The band of the antisymmetric C-H stretch of CH3 bonded to O (4 modes per cell) at the reacting site after the step O-H* + SiPh(OMe)3 → O-SiPh(OMe)2* + MeOH on hydroxylated (0001) surface of α-Al2O3 at a bridging OH coverage of 15.3 nm⁻² (1.4 nm² cell) was studied in rev-vdW-DF2 (remark: the product may have lower forms), where its mean length of the stretching bonds equals 1.103 Å.
The etch step CCl4(g) → CCl3 (on 1 Ru) + Cl (on 1 Ru), where the CCl3 is held only through its Cl, with no bond from its C to the surface (CCl4 breaking its C-Cl bond) on adsorbate-free RuO2(110) (1.18 nm² cell) was studied in RPBE//r2SCAN+rVV10 (remark: not checked against measurements; its electronic state is in doubt; r2SCAN+rVV10's magnetism here may be an artefact), where its activation barrier (from the adsorbed state) equals 0.22 eV, its transition-state energy (relative to the separated reactants) equals 0.47 eV and its overall barrier (largest rise from any state to a later one) equals 0.47 eV.
Pd on Si's site in 4H-SiC [P63mc] (4H polytype, charge -2, spin 1, on the hexagonal site of Si, about C3v symmetry) was studied in r2SCAN on HSE06 geometries (remark: the ground state is unsure), where its net spin on all the C atoms equals 1.06 electrons, its net spin on all the Pd atoms equals 0.72 electrons and its net spin on all the Si atoms equals 0.22 electrons.
Within HSE06-D3//r2SCAN+rVV10, N2 adsorbed on Cl-terminated Ge(100)-(2×1) with one Cl per dimer atom (coverage 0.78 per nm², intact) (remark: not checked against measurements) is found to have an adsorption energy (negative if bound) of -0.10 eV.
Within r2SCAN+rVV10, the ligand transfer Cl* + HI → I* + HCl, which hands I to a top Hf atom (originally bonded to 4 O and 3 Cl) on HfO2(-111) (monoclinic, chlorinated surface, 9.2 Cl/nm²) (1.31 nm² cell) (remark: a far lower form of the product probably exists; includes the strain of a crowded layer; the product has a lower form) is found to have a length of the new I-Hf bond in the product of 3.06 Å.
Within HSE06 hybrid DFT, vacant O site near the boundary between HfO2 and GaN(0001) (3.3 Å into the amorphous HfO2 from interface 1, the Ga face, (0001), of GaN against HfO2, at a site bonded to 4 Hf, Fermi level at the VBM of GaN, against O2 molecules) (remark: one site in one model; not converged with the cell's size; not checked against measurements) is found to have a formation energy (charge 0) of 6.41 eV and a formation energy (charge -2) of 13.93 eV.
Within HSE06 hybrid DFT, W on Hf's site near the interface of monoclinic HfO2(001) on amorphous SiO2 (1.1 Å into the monoclinic HfO2 from interface 2, at a site bonded to 7 O) (remark: one site in one model) is found to have a net spin moment (charge state +1) of 1 μB, a length of the W atom's shortest bond, to O (charge state +1) of 1.862 Å, an intrinsic atomic orbital (IAO) charge of the W atom (charge state +1) of 1.88 e and a largest Hirshfeld spin of one atom, on W (charge state +1) of 0.74 μB.
An O atom (bonded to 1 In, 1 Ga and 2 Zn; 3.52 Å from the defect) at interstitial H (charge -1; as a hydroxyl; nearest metals Ga at 2.4 Å, Zn at 2.4 Å, In at 2.5 Å, In at 2.8 Å and Ga at 3.3 Å) in a-InGaZnO4 obtained at a quenching rate of 3 K ps⁻¹ was studied in LAK on r2SCAN geometries (remark: such values missed their lab check; a learned potential made the glass; it may ionize in a larger cell; metals trap two of the electrons, and in HSE06 such forms are almost never as stable as charge +1; includes a lasting rearrangement of the glass), where its quadrupole coupling C_Q of ¹⁷O equals -2.84 MHz.
A nearest-neighbor Va_Zn–Va_Zn pair in cubic ZnSe (in its lowest form at each charge) was studied in r2SCAN meta-GGA (remark: the pair may not be bound; not checked against measurements), where its relaxation volume (charge -4, Fermi level at the valence band top) equals -17.6 Å³, its relaxation volume (charge -4, Fermi level at the conduction band bottom) equals -59.7 Å³, its slope of the formation energy with tensile biaxial strain in the (001) plane (charge -4, Fermi level at the valence band top, minimum over orientations) equals 55 meV/%, its slope of the formation energy with tensile biaxial strain in the (001) plane (charge -4, Fermi level at the valence band top, maximum over orientations) equals 68 meV/%, its slope of the formation energy with tensile strain under uniaxial stress along [110] (charge -4, Fermi level at the valence band top, minimum over orientations) equals 28 meV/% and its slope of the formation energy with tensile strain under uniaxial stress along [110] (charge -4, Fermi level at the valence band top, maximum over orientations) equals 39 meV/%.
an N dangling bond (backed by three Al) with added F near the interface of Al2O3 on Al0.25Ga0.75N(0001) (1.3 Å into the Al0.25Ga0.75N from interface 2, the N face, (000-1), of Al0.25Ga0.75N against Al2O3) was studied in HSE06 hybrid DFT (remark: one site in one model; the passivant doesn't stay bonded at the defect; the defect moves or rebonds away from this site; this method missed its lab check), where its isotropic N-14 hyperfine coupling of the atom with the most spin (charge state -1) equals 25.8 MHz.
Li on In's site in bixbyite In2O3 [Ia-3] (C2-symmetric In site, charge -2) was studied in r2SCAN + T-matrix (remark: not checked against measurements; the defect's scattering is probably a little low; a charged defect's resonance can depend on the cell's size; the change in the bonds probably reaches beyond the atoms calculated; rough, as an atom is too loosely held to be harmonic), where its lowest resonant phonon-scattering frequency (sharp or broad, from the scattering phase shifts) equals 3.9 THz.
the reaction Ni(CH2CHCH2)(Cp)* + H* → Ni(Cp)* + CH3CHCH2* on Al-terminated NiAl(100) was studied in harmonic transition-state theory on optB88-vdW//rev-vdW-DF2 (remark: the same calculation in rev-vdW-DF2 missed its lab check on barriers; no saddle was found on the path), where its log10 of the forward rate constant in s⁻¹ (200 °C, per site at unit coverages) equals 2.7, its log10 of the forward rate constant in s⁻¹ (300 °C, per site at unit coverages) equals 4.6, its log10 of the forward rate constant in s⁻¹ (400 °C, per site at unit coverages) equals 5.9 and its log10 of the backward rate constant in s⁻¹ (300 °C, per site at unit coverages) equals -2.5.
A nearest-neighbor Ca_Ga–Hf_Ga pair in beta-Ga2O3 (in its lowest form at each charge) was studied in r2SCAN meta-GGA (remark: not checked against measurements), where its lowest principal value of the elastic dipole (positive if it expands the crystal) (charge 0) equals 20.7 eV, its middle principal value of the elastic dipole (positive if it expands the crystal) (charge 0) equals 22.8 eV and its highest principal value of the elastic dipole (positive if it expands the crystal) (charge 0) equals 25.7 eV.
Within LAK on r2SCAN geometries, Li-doped ZnTe (F-43m, 6.25% of Zn sites substituted, 1.1×10²¹ cm⁻³) (periodic array of neutral dopants, at the undoped r2SCAN+rVV10 lattice, no spin-orbit coupling) (remark: not checked against measurements) is found to have a Fermi level below the valence band edge (undoped host with as many holes in rigid bands) of 0.252 eV and a density of states at the Fermi level (undoped host with as many holes in rigid bands) of 7e+21 per eV per cm³.
the aqueous cleavage of the Si-P bond of SiF3-PH2 (a cluster model of phosphorus-doped silicon) by F⁻ (3 further explicit waters, etchant at 1 mol/L, associative path) was studied in ωB97M-V/C-PCM//B3LYP-D4 (remark: this method missed its lab check; no saddle was found, so a constrained structure stands in for it; in ωB97M-V/SMD it lies below a neighboring minimum, so is no barrier from that side), where its Gibbs energy of the first transition state relative to the separated reactants (Si-F forms, 25 °C) equals 42.5 kJ/mol.
Within r2SCAN+rVV10, a Si dangling bond (backed by two Si and one O) near the interface of SiO2 on Si(001) under 1.5% biaxial compression (0.7 Å into the Si from interface 2, total charge 0, reaction: Si• + H2 → Si-H + H) (remark: one path at one site in one model; the same calculation in HSE06 missed its lab check) is found to have a reaction energy from separated reactants to separated products of 1.30 eV.
a Si dangling bond (backed by three N) with added Br near the interface of SiO2 on Si3N4 (6.8 Å into the amorphous Si3N4 from interface 1) was studied in HISS (remark: one site in one model; the site was built around H, so may be tight; a lower structure may be missing; the passivant doesn't stay bonded at the defect; the defect moves or rebonds away from this site; a nearby site is lower; a lower state of another sort isn't counted; its rebonding leaves an atom further out short of a bond; not checked against measurements), where its binding energy (positive if bound) relative to a free Br atom (Fermi level at the VBM of amorphous Si3N4) equals 1.04 eV.
Intact adsorbed RuCpEt(CO)2 on hydroxylated monoclinic ZrO2(-111), with 4.5 bridging OH per nm² (coverage 0.75 per nm²) was studied in r2SCAN on r2SCAN+rVV10 geometries, where its shift of the vacuum level by the adsorbate (relative to the adsorbate-free surface) equals -0.78 eV.
Within r2SCAN+rVV10, SiMe4 adsorbed on bare bixbyite Y2O3(111) (coverage 0.52 per nm², intact) (remark: not checked against measurements) is found to have an adsorption energy (negative if bound) of -0.80 eV.
Within r2SCAN+rVV10, a surface Mo atom (bonded to O and 10 Mo, and to N of the adsorbate; 0.9 Å below the adsorbate-free surface's top heavy atom) beside the adsorbed product of the step SiH3(NiPr2) → SiH3* + NiPr2* on Mo(110) slab with a p(2×1) array of O adatoms in threefold-coordinated hollows (½ monolayer) (coverage 0.89 per nm²) (remark: the product may have lower forms) is found to have a bond length Mo-O of 2.06 Å, a shortest bond length Mo-Mo of 2.54 Å, a longest bond length Mo-Mo of 3.30 Å and a bond length Mo-N (to the adsorbate) of 2.21 Å.
Within r2SCAN on r2SCAN+rVV10 geometries, a surface Ga atom (bonded to 3 As, and to F of the adsorbate; 0.3 Å below the adsorbate-free surface's top heavy atom; one of 4 alike) beside reacted SF6 (split into F3S (with no bond to the surface) and 3 × F (on Ga)) on bare GaAs (110) substrate (coverage 0.74 per nm²) (remark: other products may be lower) is found to have a Bader charge of Ga (ground state) of 0.98 e, a Bader charge of Ga (with the core hole, counting its charge) of 0.95 e and a range of the initial-state Ga 2p3/2 shifts over the like atoms (highest less lowest) of 0.28 eV.
A Ga atom (neighbours O at 1.89, 1.93, 1.93 and 2.14 Å; H at 1.65 Å; nearest metal Ga at 2.89 Å; 1.65 Å from the defect) at an O vacancy holding one H (charge +1; as H on metal; the missing O was bonded to 1 In and 2 Ga; nearest metals Ga at 2.0 Å, In at 2.1 Å, Ga at 3.0 Å, Ga at 3.1 Å and Ga at 3.6 Å) in amorphous In-Ga oxide (In:Ga = 1:5) was studied in HSE06 on r2SCAN geometries (remark: such values missed their lab check; a learned potential made the glass; the sign means little, as η is near 1), where its quadrupole coupling C_Q of ⁷¹Ga equals 19.4 MHz and its field-gradient asymmetry η equals 0.90.
gaseous Al(SH)2 (name: bis(sulfanyl)aluminium) was studied in binary-encounter-Bethe (BEB) theory on G0W0 levels//ωB97X-D3(BJ) (remark: not checked against measurements), where its total electron-impact ionization cross section at 70 eV equals 12.0 Å², its total electron-impact ionization cross section at 100 eV equals 11.0 Å², its total electron-impact ionization cross section at 200 eV equals 7.97 Å², its total electron-impact ionization cross section at 500 eV equals 4.37 Å² and its total electron-impact ionization cross section at 1000 eV equals 2.57 Å².
Within r2SCAN ΔSCF on r2SCAN+rVV10 geometries, a Si atom (in C3H9Si; bonded to 3 C, and to F of the surface) of reacted SiMe3Cl (split into C3H9Si (on F) and Cl (on Al)) on AlN(0001) surface with three F atoms per four surface Al atoms (coverage 1.00 per nm²) (remark: not checked against measurements; the slab has an unscreened polarization field; other products may be lower) is found to have a core-level Si 2p3/2 binding-energy shift (relative to Si bonded to 3 C and Cl in gaseous SiMe3Cl) of 0.23 eV, an initial-state part of the Si 2p3/2 shift (relative to Si bonded to 3 C and Cl in gaseous SiMe3Cl) of 0.84 eV and a final-state (screening) part of the Si 2p3/2 shift (relative to Si bonded to 3 C and Cl in gaseous SiMe3Cl) of -0.61 eV.